Simulation summary

reaction MoOCl(NH2)⁺(g) → MoCl(NH2)(g) + O⁺(g) by ωB97M-V//ωB97X-D3(BJ) (remark: not checked against measurements) => reaction energy for dissociation at 0 K 12.05 eV
AlCl2(OH2)⁺ → AlCl(OH2)⁺ + Cl (gas phase) by ωB97M-V//ωB97X-D3(BJ) (remark: not checked against measurements) => reaction energy for dissociation at 0 K 4.85 eV
gas-phase dissociation NiCl2(OMe2)⁺ → NiCl2⁺ + Me2O by ωB97M-V//ωB97X-D3(BJ) (remark: not checked against measurements; a ground state's spin is unsure; spin-contaminated) => reaction energy for dissociation at 0 K 2.50 eV
gas-phase fragmentation of the CF2CFCF2⁻ anion to C2F3⁻ and neutral CF2, parent molecule: pentafluoroallyl radical by ωB97M-V//ωB97X-D3(BJ) (remark: not checked against measurements) => reaction energy for dissociation at 0 K 2.28 eV